First-principles data

[PBEsol] LiCuS2 (Pnnm), -4.5% biaxial strain in the (010) plane, other dimensions held: mean NN distance = 2.276 angstrom, shortest S–neighbor distance in the first coordination shell = 2.200 angstrom, d_max from S to its first coordination shell = 2.200 angstrom
[PBEsol] Y2CoNiO6 (P4mm), on the lattice of Bi2CoNiO6: mean NN distance = 1.966 angstrom, mean radius of the first coordination shell around the yttrium site = 2.421 angstrom
[PBE] tetragonal AlInGa2Sb4 (#115), under biaxial strain of -1.5% in the (100) plane, other dimensions fixed: mean NN distance = 2.694 angstrom, shortest Al–neighbor distance in the first coordination shell = 2.680 angstrom, d_max from Al to its first coordination shell = 2.690 angstrom
[PBE] CdZn3O4 (Pm), on the lattice of MgZn3O4: mean NN distance = 1.964 angstrom, mean distance between the cadmium site and the 4 closest atoms = 2.140 angstrom
[PBEsol] WSeO6 (P21), on the lattice of WMoO6: mean NN distance = 1.728 angstrom, mean distance between the selenium site and the 6 closest atoms = 1.996 angstrom
[PBE+D3(BJ)] WVSe4 (P-3m1), on the lattice of WMoSe4: mean NN distance = 2.508 angstrom, mean distance between the vanadium site and the 6 closest atoms = 2.480 angstrom
[PBEsol] w-boron nitride (#186), +3% uniaxial deformation along [11-20], cell otherwise fixed: mean NN distance = 1.564 angstrom, shortest B–neighbor distance in the first coordination shell = 1.564 angstrom, d_max from B to its first coordination shell = 1.589 angstrom
[PBEsol] Cd2FeO6, free-standing 2D crystal: mean NN distance = 1.925 angstrom, z_max − z_min of the atomic positions = 1.988 angstrom, lattice parameter along the a axis = 5.472 angstrom
[r2SCAN+D3(BJ)] monoclinic Sn2Te3S (#8), under biaxial strain of +3% in the (010) plane, other dimensions fixed: mean NN distance = 2.812 angstrom, shortest Te–neighbor distance in the first coordination shell = 2.916 angstrom, d_max from Te to its first coordination shell = 3.989 angstrom
[rev-vdW-DF2] trigonal TiTaSeTe3 (#156), using the WTaSeTe3 cell parameters: mean NN distance = 2.705 angstrom, mean distance between the titanium site and the 6 closest atoms = 2.668 angstrom
[PBEsol] orthorhombic PdTiSi2 (#31), using the PdNiSi2 cell parameters: mean NN distance = 2.412 angstrom, mean distance between the titanium site and the 10 closest atoms = 2.582 angstrom
[PBE] orthorhombic SnGeO4 (#31), +1.5% uniaxial deformation along [100], cell otherwise fixed: mean NN distance = 1.970 angstrom, shortest Sn–neighbor distance in the first coordination shell = 2.051 angstrom, d_max from Sn to its first coordination shell = 2.108 angstrom